Relaxed structures from a DFT study of Pt at the Σ19 (116)[1-10] symmetric tilt grain boundary in bcc Mo

They can include metastable forms and reference structures, such as a clean host or a free molecule. Learned potentials proposed many of the starting structures, and made any amorphous part.

A periodic cell (Mo108Pt), relaxed in r2SCAN with the first 14 atoms held:
109
Lattice="4.4559 6.867 0 -4.4559 6.867 0 0 0 28.1963" pbc="T T T"
Mo 1.114 2.808 0.49
Mo -1.114 4.983 0.503
Mo 1.114 9.675 0.49
Mo -1.114 11.85 0.503
Mo -3.342 7.111 1.03
Mo 1.114 7.111 1.03
Mo -1.114 2.448 1.872
Mo -1.114 9.315 1.872
Mo -1.114 6.894 26.593
Mo 3.342 6.894 26.593
Mo 1.114 4.845 27.133
Mo 1.114 11.712 27.133
Mo -1.114 2.544 27.307
Mo -1.114 9.411 27.307
Mo 1.113 4.704 2.187
Mo 1.112 11.571 2.187
Mo -1.117 6.808 2.619
Mo 3.339 6.809 2.619
Mo 1.111 2.085 3.304
Mo 1.111 8.952 3.303
Mo -1.118 4.304 3.716
Mo -1.117 11.171 3.716
Mo -3.346 6.455 4.204
Mo 1.109 6.455 4.204
Mo -1.118 1.746 4.779
Mo -1.118 8.613 4.782
Mo 1.108 3.933 5.25
Mo 1.109 10.801 5.252
Mo -1.121 6.105 5.731
Mo 3.336 6.104 5.728
Mo -3.349 8.26 6.28
Mo 1.107 8.261 6.276
Mo -1.12 3.571 6.777
Mo -1.123 10.433 6.774
Mo -3.349 5.739 7.272
Mo 1.106 5.74 7.272
Mo -1.125 7.896 7.81
Mo 3.335 7.9 7.801
Mo 1.105 3.208 8.304
Mo 1.107 10.075 8.304
Mo -1.121 5.383 8.799
Mo 3.334 5.375 8.789
Mo -3.353 7.548 9.314
Mo 1.104 7.551 9.303
Mo -1.123 2.855 9.846
Mo -1.126 9.704 9.837
Mo 1.101 5.032 10.295
Mo 1.103 11.888 10.289
Mo 3.329 7.197 10.841
Mo -1.123 7.187 10.866
Mo 1.102 2.47 11.369
Mo 1.108 9.329 11.365
Mo -1.136 4.708 11.818
Mo -1.129 11.546 11.785
Mo 1.185 6.881 12.306
Mo -3.458 6.863 12.366
Mo -1.132 2.08 12.967
Mo -1.13 8.858 12.962
Mo 1.147 4.327 13.201
Mo 1.068 11.176 13.206
Mo 1.071 1.928 14.611
Mo -1.104 4.018 14.614
Pt 0.183 6.424 14.623
Mo -2.285 6.501 14.613
Mo 1.178 8.843 14.626
Mo -1.124 10.84 14.603
Mo 3.438 6.568 15.108
Mo 1.177 4.361 16.032
Mo 1.079 11.193 16.038
Mo -1.111 2.143 16.331
Mo -1.114 8.888 16.3
Mo -3.421 6.895 16.895
Mo 1.206 6.916 16.932
Mo -1.11 4.768 17.424
Mo -1.107 11.579 17.462
Mo 1.126 2.53 17.889
Mo 1.122 9.386 17.896
Mo -1.109 7.244 18.4
Mo 3.352 7.25 18.399
Mo 1.124 5.09 18.953
Mo 1.121 11.938 18.966
Mo -1.104 2.919 19.412
Mo -1.109 9.765 19.419
Mo -3.336 7.611 19.938
Mo 1.122 7.611 19.944
Mo -1.105 5.449 20.447
Mo 3.35 5.444 20.449
Mo 1.12 3.284 20.957
Mo 1.122 10.151 20.959
Mo -1.11 7.973 21.441
Mo 3.35 7.973 21.442
Mo -3.334 5.823 21.996
Mo 1.119 5.824 21.994
Mo -1.108 3.651 22.474
Mo -1.109 10.515 22.476
Mo -3.339 8.348 22.974
Mo 1.119 8.348 22.976
Mo -1.11 6.184 23.498
Mo 3.346 6.183 23.5
Mo 1.118 4.025 24.02
Mo 1.118 10.892 24.019
Mo -1.11 1.82 24.447
Mo -1.11 8.688 24.445
Mo 1.118 6.55 25.066
Mo -3.339 6.551 25.067
Mo -1.111 4.417 25.534
Mo -1.111 11.283 25.534
Mo 1.115 2.176 25.944
Mo 1.116 9.042 25.945

A periodic cell (Mo107Pt), relaxed in r2SCAN with the first 14 atoms held:
108
Lattice="4.4559 6.867 0 -4.4559 6.867 0 0 0 28.1963" pbc="T T T"
Mo 1.114 2.808 0.49
Mo -1.114 4.983 0.503
Mo 1.114 9.675 0.49
Mo -1.114 11.85 0.503
Mo -3.342 7.111 1.03
Mo 1.114 7.111 1.03
Mo -1.114 2.448 1.872
Mo -1.114 9.315 1.872
Mo -1.114 6.894 26.593
Mo 3.342 6.894 26.593
Mo 1.114 4.845 27.133
Mo 1.114 11.712 27.133
Mo -1.114 2.544 27.307
Mo -1.114 9.411 27.307
Mo 1.114 4.703 2.204
Mo 1.115 11.57 2.203
Mo -1.114 6.809 2.643
Mo 3.342 6.808 2.645
Mo 1.115 2.086 3.323
Mo 1.114 8.953 3.323
Mo -1.114 4.298 3.743
Mo -1.114 11.167 3.743
Mo -3.342 6.454 4.235
Mo 1.115 6.454 4.235
Mo -1.113 1.743 4.811
Mo -1.113 8.612 4.811
Mo 1.115 3.929 5.288
Mo 1.115 10.797 5.288
Mo -1.113 6.102 5.77
Mo 3.343 6.099 5.775
Mo -3.342 8.255 6.321
Mo 1.116 8.255 6.322
Mo -1.113 3.562 6.827
Mo -1.112 10.433 6.825
Mo -3.341 5.736 7.319
Mo 1.115 5.736 7.32
Mo -1.112 7.893 7.863
Mo 3.343 7.889 7.872
Mo 1.117 3.202 8.358
Mo 1.113 10.069 8.359
Mo -1.113 5.377 8.834
Mo 3.343 5.373 8.869
Mo -3.345 7.541 9.391
Mo 1.121 7.541 9.391
Mo -1.112 2.832 9.916
Mo -1.112 9.71 9.91
Mo 1.113 5.034 10.35
Mo 1.118 11.901 10.351
Mo -1.112 7.178 10.931
Mo 3.344 7.166 10.981
Mo 1.119 2.46 11.44
Mo 1.114 9.326 11.441
Mo -1.112 4.705 11.809
Mo -1.112 11.54 11.899
Mo -3.324 6.853 12.518
Mo 1.1 6.854 12.519
Mo -1.112 8.85 13.008
Mo -1.112 2.026 13.061
Mo 1.096 4.353 13.231
Mo 1.135 11.222 13.23
Mo 1.164 1.953 14.608
Mo -1.112 4.078 14.583
Mo 1.069 8.821 14.609
Pt -1.112 10.957 14.638
Mo 3.343 6.733 15.003
Mo -1.113 6.653 15.125
Mo 1.058 4.451 15.968
Mo 1.174 11.316 15.968
Mo -1.112 2.179 16.286
Mo -1.112 8.98 16.309
Mo -3.355 6.939 16.696
Mo 1.13 6.94 16.697
Mo -1.112 11.645 17.337
Mo -1.112 4.803 17.43
Mo 1.115 2.579 17.818
Mo 1.114 9.446 17.818
Mo -1.113 7.283 18.334
Mo 3.343 7.28 18.298
Mo 1.117 5.131 18.892
Mo 1.114 11.999 18.892
Mo -1.112 2.945 19.368
Mo -1.113 9.82 19.368
Mo -3.344 7.641 19.846
Mo 1.119 7.641 19.847
Mo -1.113 5.487 20.415
Mo 3.343 5.481 20.38
Mo 1.12 3.314 20.904
Mo 1.11 10.181 20.904
Mo -1.113 8.006 21.398
Mo 3.342 8.003 21.394
Mo -3.341 5.851 21.951
Mo 1.115 5.851 21.951
Mo -1.113 3.674 22.437
Mo -1.114 10.544 22.436
Mo -3.341 8.367 22.93
Mo 1.115 8.368 22.931
Mo -1.113 6.204 23.471
Mo 3.343 6.2 23.464
Mo 1.114 4.041 23.988
Mo 1.116 10.908 23.989
Mo -1.113 1.835 24.424
Mo -1.114 8.706 24.422
Mo -3.341 6.563 25.041
Mo 1.115 6.563 25.041
Mo -1.113 4.426 25.517
Mo -1.113 11.295 25.517
Mo 1.115 2.185 25.924
Mo 1.113 9.051 25.924

A periodic cell (Mo107Pt), relaxed in r2SCAN with the first 14 atoms held:
108
Lattice="4.4559 6.867 0 -4.4559 6.867 0 0 0 28.1963" pbc="T T T"
Mo 1.114 2.808 0.49
Mo -1.114 4.983 0.503
Mo 1.114 9.675 0.49
Mo -1.114 11.85 0.503
Mo -3.342 7.111 1.03
Mo 1.114 7.111 1.03
Mo -1.114 2.448 1.872
Mo -1.114 9.315 1.872
Mo -1.114 6.894 26.593
Mo 3.342 6.894 26.593
Mo 1.114 4.845 27.133
Mo 1.114 11.712 27.133
Mo -1.114 2.544 27.307
Mo -1.114 9.411 27.307
Mo 1.115 4.691 2.205
Mo 1.114 11.556 2.205
Mo -1.114 6.795 2.64
Mo 3.342 6.795 2.641
Mo 1.114 2.062 3.319
Mo 1.114 8.924 3.316
Mo -1.115 4.273 3.741
Mo -1.113 11.14 3.741
Mo -3.342 6.424 4.227
Mo 1.114 6.419 4.235
Mo -1.112 8.569 4.807
Mo 3.342 8.569 4.807
Mo 1.115 3.886 5.283
Mo 1.115 10.75 5.282
Mo -1.113 6.051 5.763
Mo 3.342 6.051 5.763
Mo -3.341 8.201 6.315
Mo 1.115 8.197 6.318
Mo -1.108 3.504 6.818
Mo -1.118 10.371 6.817
Mo -3.341 5.674 7.298
Mo 1.115 5.669 7.333
Mo -1.109 7.821 7.867
Mo 3.34 7.821 7.866
Mo 1.115 3.131 8.347
Mo 1.115 9.989 8.347
Mo -1.11 5.301 8.832
Mo 3.34 5.3 8.832
Mo -3.34 7.448 9.364
Mo 1.116 7.445 9.402
Mo -1.111 2.743 9.902
Mo -1.113 9.61 9.902
Mo 1.115 11.824 10.294
Mo 1.115 4.929 10.385
Mo -1.093 7.08 10.99
Mo 3.325 7.08 10.99
Mo 1.115 2.255 11.387
Mo 1.116 9.201 11.427
Mo -1.183 4.6 11.78
Mo -1.043 11.468 11.78
Mo -3.34 6.779 12.529
Mo 1.116 6.829 12.637
Mo -1.084 2.007 13.075
Pt 1.115 4.187 13.09
Mo -1.142 8.873 13.076
Mo 1.115 11.075 13.168
Mo -1.119 4.221 14.529
Mo -1.105 11.088 14.528
Mo 1.116 1.907 14.637
Mo 1.115 8.837 14.617
Mo -1.151 6.751 15.182
Mo 3.38 6.752 15.181
Mo 1.116 4.545 15.855
Mo 1.116 11.423 15.949
Mo -1.112 2.316 16.283
Mo -1.114 9.183 16.283
Mo 1.115 7.035 16.72
Mo -3.341 7.041 16.767
Mo -1.112 4.89 17.388
Mo -1.113 11.757 17.388
Mo 1.115 2.688 17.808
Mo 1.115 9.544 17.813
Mo -1.107 7.386 18.325
Mo 3.336 7.386 18.325
Mo -3.34 5.217 18.9
Mo 1.115 5.213 18.861
Mo -1.111 3.034 19.366
Mo -1.114 9.901 19.366
Mo 1.115 7.72 19.85
Mo -3.341 7.722 19.86
Mo -1.113 5.558 20.402
Mo 3.343 5.559 20.401
Mo 1.115 3.384 20.899
Mo 1.115 10.247 20.9
Mo -1.113 8.07 21.401
Mo 3.343 8.07 21.401
Mo 1.115 5.91 21.942
Mo -3.341 5.911 21.951
Mo -1.112 3.731 22.437
Mo -1.113 10.598 22.437
Mo -3.341 8.42 22.932
Mo 1.115 8.418 22.932
Mo -1.112 6.246 23.469
Mo 3.343 6.246 23.469
Mo 1.115 4.08 23.987
Mo 1.115 10.945 23.987
Mo -1.112 1.871 24.423
Mo -1.114 8.739 24.423
Mo -3.341 6.586 25.044
Mo 1.115 6.586 25.041
Mo -1.113 4.448 25.521
Mo -1.113 11.314 25.521
Mo 1.114 2.204 25.924
Mo 1.114 9.071 25.923

A periodic cell (Mo107Pt), relaxed in r2SCAN with the first 14 atoms held:
108
Lattice="4.4559 6.867 0 -4.4559 6.867 0 0 0 28.1963" pbc="T T T"
Mo 1.114 2.808 0.49
Mo -1.114 4.983 0.503
Mo 1.114 9.675 0.49
Mo -1.114 11.85 0.503
Mo -3.342 7.111 1.03
Mo 1.114 7.111 1.03
Mo -1.114 2.448 1.872
Mo -1.114 9.315 1.872
Mo -1.114 6.894 26.593
Mo 3.342 6.894 26.593
Mo 1.114 4.845 27.133
Mo 1.114 11.712 27.133
Mo -1.114 2.544 27.307
Mo -1.114 9.411 27.307
Mo 1.114 4.703 2.201
Mo 1.114 11.569 2.201
Mo -1.114 6.81 2.638
Mo 3.342 6.809 2.638
Mo 1.114 2.088 3.32
Mo 1.114 8.954 3.321
Mo -1.114 4.302 3.736
Mo -1.115 11.169 3.736
Mo -3.342 6.455 4.229
Mo 1.114 6.457 4.229
Mo -1.112 1.747 4.803
Mo -1.114 8.613 4.803
Mo 1.115 3.931 5.281
Mo 1.114 10.799 5.279
Mo -1.112 6.104 5.762
Mo 3.341 6.104 5.762
Mo -3.341 8.259 6.314
Mo 1.114 8.258 6.322
Mo -1.115 3.57 6.813
Mo -1.111 10.437 6.813
Mo -3.342 5.743 7.314
Mo 1.114 5.734 7.316
Mo -1.109 7.898 7.848
Mo 3.338 7.898 7.847
Mo 1.115 3.193 8.349
Mo 1.114 10.08 8.344
Mo -1.109 5.38 8.839
Mo 3.339 5.38 8.839
Mo -3.34 7.54 9.366
Mo 1.115 7.55 9.378
Mo -1.111 2.844 9.9
Mo -1.114 9.711 9.899
Mo 1.115 5.044 10.322
Mo 1.115 11.919 10.328
Mo -1.119 7.187 10.908
Mo 3.35 7.188 10.906
Mo 1.115 2.449 11.441
Mo 1.116 9.367 11.406
Mo -1.117 4.711 11.835
Mo -1.109 11.578 11.835
Mo -3.34 6.849 12.475
Pt 1.118 6.891 12.629
Mo -1.169 1.961 13.032
Mo -1.058 8.828 13.032
Mo 1.114 4.275 13.199
Mo 1.115 11.194 13.215
Mo 1.116 1.866 14.599
Mo -1.104 4.021 14.575
Mo -1.121 10.889 14.575
Mo 1.115 8.767 14.697
Mo -1.099 6.596 15.131
Mo 3.328 6.598 15.131
Mo 1.115 4.401 15.968
Mo 1.115 11.277 15.967
Mo -1.116 2.146 16.301
Mo -1.109 9.013 16.3
Mo -3.341 6.914 16.731
Mo 1.114 6.915 16.757
Mo -1.109 4.775 17.409
Mo -1.117 11.642 17.409
Mo 1.115 2.556 17.829
Mo 1.115 9.436 17.852
Mo -1.113 7.275 18.33
Mo 3.343 7.274 18.33
Mo 1.115 5.116 18.903
Mo 1.116 11.989 18.901
Mo -1.114 2.932 19.379
Mo -1.112 9.8 19.378
Mo -3.341 7.628 19.864
Mo 1.115 7.629 19.868
Mo -1.114 5.474 20.408
Mo 3.344 5.474 20.408
Mo 1.115 3.303 20.913
Mo 1.115 10.172 20.919
Mo -1.114 7.996 21.407
Mo 3.343 7.996 21.407
Mo -3.341 5.843 21.958
Mo 1.115 5.844 21.958
Mo -1.113 3.668 22.446
Mo -1.114 10.535 22.446
Mo -3.341 8.362 22.94
Mo 1.115 8.362 22.941
Mo -1.113 6.196 23.474
Mo 3.343 6.196 23.474
Mo 1.115 4.035 23.995
Mo 1.115 10.903 23.996
Mo -1.113 1.832 24.428
Mo -1.114 8.698 24.428
Mo -3.341 6.558 25.046
Mo 1.114 6.558 25.045
Mo -1.113 4.424 25.522
Mo -1.113 11.291 25.522
Mo 1.114 2.182 25.929
Mo 1.114 9.049 25.929

A periodic cell (Mo107Pt), relaxed in r2SCAN with the first 14 atoms held:
108
Lattice="4.4559 6.867 0 -4.4559 6.867 0 0 0 28.1963" pbc="T T T"
Mo 1.114 2.808 0.49
Mo -1.114 4.983 0.503
Mo 1.114 9.675 0.49
Mo -1.114 11.85 0.503
Mo -3.342 7.111 1.03
Mo 1.114 7.111 1.03
Mo -1.114 2.448 1.872
Mo -1.114 9.315 1.872
Mo -1.114 6.894 26.593
Mo 3.342 6.894 26.593
Mo 1.114 4.845 27.133
Mo 1.114 11.712 27.133
Mo -1.114 2.544 27.307
Mo -1.114 9.411 27.307
Mo 1.115 4.7 2.201
Mo 1.115 11.567 2.201
Mo -1.114 6.806 2.639
Mo 3.342 6.805 2.639
Mo 1.115 2.081 3.319
Mo 1.114 8.947 3.319
Mo -1.114 4.296 3.736
Mo -1.114 11.162 3.736
Mo -3.342 6.448 4.228
Mo 1.114 6.448 4.228
Mo -1.113 1.738 4.804
Mo -1.113 8.605 4.805
Mo 1.115 3.922 5.281
Mo 1.115 10.789 5.281
Mo -1.113 6.093 5.765
Mo 3.343 6.093 5.764
Mo -3.341 8.247 6.314
Mo 1.115 8.247 6.315
Mo -1.113 3.556 6.811
Mo -1.113 10.42 6.814
Mo -3.341 5.727 7.311
Mo 1.115 5.726 7.311
Mo -1.113 7.878 7.855
Mo 3.343 7.88 7.854
Mo 1.115 3.188 8.35
Mo 1.115 10.055 8.35
Mo -1.113 5.364 8.843
Mo 3.343 5.36 8.837
Mo -3.339 7.525 9.374
Mo 1.114 7.524 9.374
Mo -1.112 2.828 9.883
Mo -1.112 9.683 9.9
Mo 1.117 5.023 10.334
Mo 1.114 11.891 10.334
Mo -1.112 7.163 10.947
Mo 3.344 7.164 10.931
Mo 1.117 2.423 11.423
Mo 1.115 9.291 11.423
Mo -1.112 4.688 11.831
Mo -1.113 11.534 11.827
Mo -3.356 6.823 12.5
Mo 1.131 6.824 12.501
Mo -1.113 2.045 12.968
Mo -1.114 8.877 13.056
Mo 1.116 4.28 13.215
Mo 1.114 11.146 13.216
Mo 1.089 1.848 14.63
Mo -1.112 4.031 14.585
Mo 1.143 8.716 14.631
Mo -1.112 10.924 14.61
Pt 3.345 6.779 14.754
Mo -1.113 6.608 15.13
Mo 1.106 4.425 15.971
Mo 1.124 11.293 15.971
Mo -1.113 2.181 16.336
Mo -1.112 9.038 16.274
Mo -3.34 6.943 16.762
Mo 1.114 6.943 16.762
Mo -1.113 4.806 17.408
Mo -1.113 11.691 17.403
Mo 1.114 2.581 17.837
Mo 1.116 9.448 17.837
Mo -1.113 7.292 18.326
Mo 3.342 7.305 18.35
Mo 1.116 5.142 18.905
Mo 1.114 12.008 18.905
Mo -1.113 2.962 19.384
Mo -1.113 9.819 19.367
Mo -3.34 7.65 19.875
Mo 1.115 7.65 19.875
Mo -1.113 5.492 20.404
Mo 3.343 5.485 20.41
Mo 1.114 3.322 20.915
Mo 1.115 10.189 20.916
Mo -1.113 8.008 21.402
Mo 3.343 8.011 21.404
Mo -3.343 5.858 21.959
Mo 1.116 5.858 21.959
Mo -1.113 3.681 22.446
Mo -1.113 10.546 22.442
Mo -3.34 8.374 22.941
Mo 1.113 8.374 22.942
Mo -1.113 6.207 23.473
Mo 3.343 6.206 23.474
Mo 1.115 4.045 23.995
Mo 1.115 10.912 23.995
Mo -1.113 1.839 24.427
Mo -1.113 8.708 24.426
Mo -3.341 6.565 25.048
Mo 1.115 6.565 25.048
Mo -1.112 4.428 25.522
Mo -1.113 11.295 25.521
Mo 1.114 2.187 25.929
Mo 1.114 9.054 25.929

A periodic cell (Mo108Pt), relaxed in r2SCAN with the first 14 atoms held:
109
Lattice="4.4559 6.867 0 -4.4559 6.867 0 0 0 28.1963" pbc="T T T"
Mo 1.114 2.808 0.49
Mo -1.114 4.983 0.503
Mo 1.114 9.675 0.49
Mo -1.114 11.85 0.503
Mo -3.342 7.111 1.03
Mo 1.114 7.111 1.03
Mo -1.114 2.448 1.872
Mo -1.114 9.315 1.872
Mo -1.114 6.894 26.593
Mo 3.342 6.894 26.593
Mo 1.114 4.845 27.133
Mo 1.114 11.712 27.133
Mo -1.114 2.544 27.307
Mo -1.114 9.411 27.307
Mo 1.114 4.698 2.18
Mo 1.114 11.565 2.18
Mo -1.114 6.8 2.607
Mo 3.341 6.799 2.609
Mo 1.113 2.067 3.292
Mo 1.114 8.934 3.292
Mo -1.115 4.289 3.704
Mo -1.115 11.157 3.702
Mo -3.344 6.435 4.192
Mo 1.114 6.436 4.192
Mo -1.114 1.722 4.761
Mo -1.114 8.588 4.763
Mo 1.114 3.905 5.233
Mo 1.114 10.772 5.233
Mo -1.114 6.072 5.708
Mo 3.341 6.076 5.708
Mo -3.341 8.224 6.26
Mo 1.112 8.223 6.26
Mo -1.115 10.4 6.748
Mo -1.115 3.529 6.753
Mo -3.342 5.7 7.248
Mo 1.112 5.7 7.248
Mo -1.114 7.852 7.775
Mo 3.341 7.854 7.77
Mo 1.108 3.156 8.277
Mo 1.118 10.023 8.277
Mo 3.342 5.327 8.749
Mo -1.114 5.325 8.757
Mo -3.347 7.489 9.294
Mo 1.119 7.489 9.295
Mo -1.114 2.799 9.814
Mo -1.114 9.621 9.769
Mo 1.118 4.979 10.258
Mo 1.109 11.846 10.258
Mo -1.114 7.135 10.815
Mo 3.341 7.154 10.756
Mo 1.108 2.393 11.366
Mo 1.119 9.261 11.367
Mo -1.114 11.314 11.652
Mo -1.115 4.643 11.756
Mo -3.199 6.868 12.366
Mo 0.969 6.867 12.367
Mo -1.116 2.122 12.964
Mo -1.115 8.834 13.121
Mo 1.141 4.295 13.169
Mo 1.085 11.163 13.17
Pt 3.342 6.354 13.323
Mo 1.093 1.915 14.632
Mo -1.115 4.145 14.561
Mo 1.133 8.783 14.635
Mo -1.116 10.9 14.633
Mo -1.117 6.654 15.228
Mo 3.34 6.604 15.703
Mo 1.102 4.41 16.012
Mo 1.123 11.277 16.011
Mo -1.116 2.233 16.379
Mo -1.115 9.045 16.355
Mo -3.313 6.948 16.881
Mo 1.08 6.948 16.881
Mo -1.116 4.787 17.457
Mo -1.116 11.633 17.523
Mo 1.11 2.593 17.906
Mo 1.114 9.459 17.906
Mo -1.116 7.301 18.409
Mo 3.34 7.329 18.51
Mo 1.108 5.138 18.978
Mo 1.118 12.005 18.978
Mo -1.115 2.962 19.449
Mo -1.115 9.817 19.451
Mo -3.339 7.651 19.944
Mo 1.108 7.651 19.944
Mo -1.116 5.491 20.471
Mo 3.341 5.491 20.487
Mo 1.112 3.318 20.972
Mo 1.114 10.185 20.972
Mo -1.115 8.016 21.462
Mo 3.341 8.019 21.488
Mo -3.341 5.862 22.011
Mo 1.112 5.862 22.011
Mo -1.114 3.686 22.495
Mo -1.115 10.552 22.497
Mo -3.34 8.378 22.983
Mo 1.111 8.378 22.983
Mo -1.114 6.209 23.513
Mo 3.342 6.21 23.517
Mo 1.114 4.048 24.028
Mo 1.113 10.915 24.028
Mo -1.114 1.843 24.461
Mo -1.114 8.708 24.456
Mo -3.342 6.567 25.075
Mo 1.114 6.566 25.075
Mo -1.113 4.433 25.545
Mo -1.113 11.298 25.546
Mo 1.115 2.188 25.949
Mo 1.114 9.055 25.949

A slab (Mo108Pt), relaxed in r2SCAN with the first 14 atoms held:
109
Lattice="4.4559 6.867 0 -4.4559 6.867 0 0 0 39.98" pbc="T T F"
Mo -1.113 6.954 18.646
Mo 3.343 6.954 18.646
Mo 1.115 4.88 19.193
Mo 1.115 11.747 19.193
Mo -1.113 2.616 19.312
Mo -1.113 9.483 19.312
Mo 1.115 2.745 20.704
Mo -1.113 4.949 20.741
Mo 1.115 9.612 20.704
Mo -1.113 11.816 20.741
Mo -3.341 7.062 21.288
Mo 1.115 7.062 21.288
Mo -1.113 2.389 22.086
Mo -1.113 9.256 22.086
Pt 1.115 6.305 6.076
Mo -1.094 4.233 6.482
Mo -1.132 11.1 6.482
Mo 1.115 8.867 6.907
Mo 1.115 1.857 7.021
Mo -1.169 6.571 7.393
Mo 3.399 6.57 7.393
Mo 1.115 4.336 7.807
Mo 1.115 11.343 7.78
Mo -1.131 2.307 8.275
Mo -1.095 9.174 8.275
Mo 1.115 7.001 8.81
Mo -3.341 6.994 8.86
Mo -1.116 4.834 9.39
Mo -1.109 11.701 9.39
Mo 1.115 2.655 9.927
Mo 1.115 9.529 9.865
Mo -1.108 7.355 10.392
Mo 3.338 7.354 10.392
Mo -3.341 5.181 10.892
Mo 1.115 5.18 10.872
Mo -1.113 3.006 11.396
Mo -1.113 9.873 11.397
Mo -3.341 7.703 11.928
Mo 1.115 7.705 11.898
Mo -1.11 5.544 12.439
Mo 3.341 5.544 12.439
Mo 1.115 10.25 12.946
Mo 1.115 3.384 12.963
Mo -1.113 8.071 13.434
Mo 3.343 8.071 13.434
Mo -3.341 5.913 13.98
Mo 1.115 5.913 13.972
Mo -1.114 3.74 14.469
Mo -1.112 10.607 14.469
Mo -3.341 8.429 14.965
Mo 1.115 8.428 14.958
Mo -1.113 6.263 15.51
Mo 3.343 6.263 15.51
Mo 1.115 4.109 16.026
Mo 1.115 10.975 16.022
Mo -1.114 1.897 16.448
Mo -1.112 8.764 16.448
Mo -3.341 6.624 17.089
Mo 1.115 6.625 17.085
Mo -1.113 4.499 17.546
Mo -1.113 11.366 17.546
Mo 1.115 2.257 17.935
Mo 1.115 9.123 17.934
Mo 1.115 4.636 22.433
Mo 1.115 11.503 22.432
Mo -1.113 6.748 22.875
Mo 3.343 6.748 22.875
Mo 1.115 2.021 23.544
Mo 1.115 8.888 23.545
Mo -1.113 4.237 23.961
Mo -1.113 11.104 23.961
Mo -3.341 6.387 24.46
Mo 1.115 6.386 24.46
Mo -1.113 8.546 25.034
Mo 3.343 8.546 25.034
Mo 1.115 3.864 25.513
Mo 1.115 10.731 25.513
Mo -1.113 6.036 26.004
Mo 3.343 6.036 26.004
Mo -3.341 8.194 26.546
Mo 1.115 8.194 26.546
Mo -1.113 3.506 27.029
Mo -1.113 10.373 27.029
Mo -3.341 5.667 27.539
Mo 1.115 5.667 27.539
Mo -1.113 7.827 28.077
Mo 3.343 7.827 28.077
Mo 1.115 3.129 28.585
Mo 1.115 9.996 28.585
Mo -1.113 5.307 29.097
Mo 3.343 5.307 29.097
Mo -3.341 7.478 29.575
Mo 1.115 7.478 29.575
Mo -1.113 2.791 30.085
Mo -1.113 9.658 30.085
Mo 1.115 4.958 30.584
Mo 1.115 11.825 30.584
Mo -1.113 7.117 31.167
Mo 3.343 7.117 31.167
Mo 1.115 2.43 31.707
Mo 1.115 9.297 31.706
Mo -1.113 4.549 32.186
Mo -1.113 11.416 32.186
Mo -3.341 6.638 32.558
Mo 1.115 6.638 32.558
Mo -1.113 2.052 32.984
Mo -1.113 8.919 32.984
Mo 1.115 4.293 33.481
Mo 1.115 11.16 33.481

A slab (Mo107Pt), relaxed in r2SCAN with the first 14 atoms held:
108
Lattice="4.4559 6.867 0 -4.4559 6.867 0 0 0 39.98" pbc="T T F"
Mo -1.113 6.954 18.646
Mo 3.343 6.954 18.646
Mo 1.115 4.88 19.193
Mo 1.115 11.747 19.193
Mo -1.113 2.616 19.312
Mo -1.113 9.483 19.312
Mo 1.115 2.745 20.704
Mo -1.113 4.949 20.741
Mo 1.115 9.612 20.704
Mo -1.113 11.816 20.741
Mo -3.341 7.062 21.288
Mo 1.115 7.062 21.288
Mo -1.113 2.389 22.086
Mo -1.113 9.256 22.086
Mo -1.113 4.168 6.501
Mo -1.113 11.035 6.501
Mo 1.115 1.924 6.999
Mo 1.115 8.791 6.999
Mo -1.113 6.514 7.424
Mo 3.343 6.514 7.424
Mo 1.115 4.425 7.796
Mo 1.115 11.291 7.796
Mo -1.113 2.306 8.276
Mo -1.113 9.173 8.276
Mo -3.341 6.993 8.816
Mo 1.115 6.994 8.816
Mo -1.113 4.834 9.397
Mo -1.113 11.701 9.397
Mo 1.115 2.666 9.897
Mo 1.115 9.533 9.897
Mo -1.113 7.354 10.406
Mo 3.343 7.354 10.406
Mo -3.341 5.182 10.885
Mo 1.115 5.182 10.885
Mo -1.113 3.004 11.396
Mo -1.113 9.871 11.396
Mo -3.341 7.703 11.908
Mo 1.115 7.703 11.908
Mo -1.113 5.542 12.44
Mo 3.343 5.542 12.44
Mo 1.115 3.381 12.954
Mo 1.115 10.248 12.954
Mo -1.113 8.07 13.437
Mo 3.343 8.07 13.437
Mo -3.341 5.912 13.975
Mo 1.115 5.912 13.975
Mo -1.113 3.739 14.47
Mo -1.113 10.606 14.47
Mo -3.341 8.427 14.959
Mo 1.115 8.427 14.959
Mo -1.113 6.262 15.511
Mo 3.343 6.262 15.511
Mo 1.115 4.108 16.024
Mo 1.115 10.975 16.023
Mo -1.113 1.897 16.449
Mo -1.113 8.764 16.449
Mo -3.341 6.625 17.087
Mo 1.115 6.625 17.088
Mo -1.113 4.499 17.547
Mo -1.113 11.366 17.547
Mo 1.115 2.257 17.934
Mo 1.115 9.124 17.934
Mo 1.115 4.635 22.434
Mo 1.115 11.503 22.433
Mo -1.112 6.748 22.875
Mo 3.342 6.748 22.875
Mo 1.115 2.022 23.545
Mo 1.115 8.886 23.54
Mo -1.114 4.235 23.961
Mo -1.113 11.102 23.961
Mo -3.341 6.386 24.46
Mo 1.115 6.382 24.466
Mo -1.113 8.544 25.033
Mo 3.342 8.544 25.033
Mo 1.115 3.861 25.514
Mo 1.115 10.729 25.513
Mo -1.114 6.033 26.004
Mo 3.343 6.033 26.004
Mo -3.341 8.191 26.542
Mo 1.114 8.193 26.536
Mo -1.11 3.502 27.029
Mo -1.117 10.369 27.029
Mo -3.341 5.657 27.536
Mo 1.114 5.667 27.564
Mo -1.115 7.822 28.075
Mo 3.344 7.822 28.075
Mo 1.114 3.129 28.59
Mo 1.114 9.991 28.581
Mo -1.098 5.302 29.102
Mo 3.327 5.302 29.102
Mo -3.342 7.454 29.566
Mo 1.114 7.473 29.573
Mo -1.12 2.783 30.086
Mo -1.108 9.65 30.086
Mo 1.114 4.963 30.649
Mo 1.114 11.822 30.581
Mo -1.088 7.116 31.176
Mo 3.316 7.116 31.176
Mo 1.114 2.329 31.639
Mo 1.114 9.282 31.704
Mo -1.194 4.525 32.182
Mo -1.033 11.392 32.182
Mo -3.342 6.643 32.533
Mo 1.114 6.802 32.547
Mo -1.014 2.133 33.005
Mo -1.214 9.001 33.005
Pt 1.114 4.258 33.416
Mo 1.114 11.142 33.488
